DFT results

r2SCAN gives ScAgS2 (I41/amd) a total magnetic moment per atom of 0.00 Bohr magnetons per atom.

r2SCAN+rVV10 gives CdGe7Te8 (R3m) a total magnetic moment per atom of 0.00 Bohr magnetons per atom.

r2SCAN predicts that AlWGe (Fdd2) has a total magnetic moment per atom of 0.00 Bohr magnetons per atom.

r2SCAN+rVV10 predicts that InNb4Zr2 (I4/mmm) has a total magnetic moment per atom of 0.00 Bohr magnetons per atom.

r2SCAN+U gives MnPb2TeO6 (R3) a total magnetic moment per atom of 0.00 Bohr magnetons per atom.

r2SCAN+U predicts that Cu6K4O5 (P-62c) has a total magnetic moment per atom of 0.00 Bohr magnetons per atom.

r2SCAN+rVV10 gives CuAsTe2 (Pnma) a total magnetic moment per atom of 0.00 Bohr magnetons per atom.

r2SCAN+rVV10 predicts that ZnPo (F-43m) has a total magnetic moment per atom of 0.00 Bohr magnetons per atom.

r2SCAN gives Al3Sc2Nd3O12 (Ia-3d) (remark: 4f moments left out) a total magnetic moment per atom of 0.00 Bohr magnetons per atom.

r2SCAN predicts that Cu21OTe16 (P1) has a total magnetic moment per atom of 0.00 Bohr magnetons per atom.

r2SCAN gives Al12Mg12Ca5 (I-43m) a total magnetic moment per atom of 0.00 Bohr magnetons per atom.

r2SCAN gives InZn2MgO4 (I-42m) a total magnetic moment per atom of 0.00 Bohr magnetons per atom.

r2SCAN gives NiCuBe6 (Fm-3m) a total magnetic moment per atom of 0.00 Bohr magnetons per atom.

r2SCAN predicts that BiSc7Se12 (C2/m) has a total magnetic moment per atom of 0.00 Bohr magnetons per atom.

r2SCAN gives Li7I6Br (R3) a total magnetic moment per atom of 0.00 Bohr magnetons per atom.

r2SCAN predicts that RePN4 (I-4) has a total magnetic moment per atom of 0.00 Bohr magnetons per atom.

rev-vdW-DF2 predicts that LiZr2N2Cl2 (R-3m) has a total magnetic moment per atom of 0.00 Bohr magnetons per atom.

r2SCAN predicts that Hg2ScDy (Fm-3m) (remark: 4f moments left out) has a total magnetic moment per atom of 0.00 Bohr magnetons per atom.

r2SCAN predicts that TiTaVC3 (P3m1) has a total magnetic moment per atom of 0.00 Bohr magnetons per atom.

r2SCAN+rVV10 gives GaHgCsSe3 (C2/c) a total magnetic moment per atom of 0.00 Bohr magnetons per atom.

r2SCAN gives TiPt5Mg3Sr3O18 (P312) a total magnetic moment per atom of 0.00 Bohr magnetons per atom.

rev-vdW-DF2 predicts that Bi2Sb4Te9 (P-3m1) has a total magnetic moment per atom of 0.00 Bohr magnetons per atom.

r2SCAN+rVV10 gives MgKSb (P4/nmm) a total magnetic moment per atom of 0.00 Bohr magnetons per atom.

r2SCAN predicts that BeZrBC (P-3m1) has a total magnetic moment per atom of 0.00 Bohr magnetons per atom.